First-principles data

CTe2 (Cmce) was studied in CCSD(T) on pairs of molecules (with Hartree-Fock, MP2 and D4 for the rest), where its E_latt from CCSD(T) equals 96.6 kJ mol⁻¹.